DFT results

Task: estimate the rev-vdW-DF2 result for Ir2/H-Si(110), with one H on every top Si atom (lowest-energy motif found, surface reactions not excluded) (remark: the same calculation in r2SCAN+rVV10 missed its lab check; it reacts with the surface, and a lower structure may well be missing).
Answer: energy gain per atom on clustering of isolated adatoms (positive if clustering is favorable) 0.77 eV, energy per metal atom referenced to the bulk phase of the metal 1.33 eV and average binding energy per atom of the supported cluster, free-atom reference (positive = bound) 6.38 eV

Q: What does rev-vdW-DF2 give for Nb_3 cluster on monolayer WSe2 (lowest-energy isomer identified, without surface reaction) (remark: the same calculation in r2SCAN+rVV10 missed its lab check; a cluster changed between flat and heaped in this method)?
A: The energy gain per atom on clustering of isolated adatoms (positive if clustering is favorable) is 2.11 eV, the energy cost of splitting off one atom as an isolated adatom is 3.59 eV and the energy per metal atom referenced to the bulk phase of the metal is 3.24 eV.